alpha-cristobalite SiO₂ (101) surface carrying 4.9 × 10¹⁴ single silanols/cm², band of the Si-O stretch of O bonded to Si and Zr (mixed with the Zr-O stretch of O bonded to Si and Zr; one mode per cell) at the reacting site after the step O-SiMe3* + ZrCl4 → O-ZrCl3* + SiMe3Cl (earlier: SiMe3(NMe2) binds at O-H and loses NMe2 as HNMe2), 1.6 nm² supercell by r2SCAN+rVV10 (remark: such values missed their lab check in r2SCAN+rVV10; the product may have lower forms) => harmonic vibrational frequency 1008 cm-1, harmonic band position after H → D exchange 1010 cm-1